Computed values

Calculations on CsRbLi2S2 (P4mm) with SG4 yield a static dielectric constant of 8.8.